Computed values

Sr₂Ni₃P₃ (Immm, no. 71) was studied in DFT (r2SCAN), where its lightness (L*) equals 73, its a* (CIELAB colour) equals -5, its CIE 1976 b* coordinate equals 6 and its chroma in the CIE L*a*b* colour space equals 7. Ba₂Pt₆InGe (C2/m, no. 12) was studied in DFT (r2SCAN), where its lightness (L*) equals 77, its a* (CIELAB colour) equals 2, its CIE 1976 b* coordinate equals -2 and its chroma in the CIE L*a*b* colour space equals 2. Within DFT (r2SCAN), Sr₃Pd₂Sn₃ (C2/m, no. 12) is found to have a lightness (L*) of 78, an a* (CIELAB colour) of -3, a CIE 1976 b* coordinate of 9 and a chroma in the CIE L*a*b* colour space of 10. La6Ge3N2 (I4/mmm) was studied in DFT (r2SCAN), where its lightness (L*) equals 69, its a* (CIELAB colour) equals 2, its CIE 1976 b* coordinate equals -1 and its chroma in the CIE L*a*b* colour space equals 2.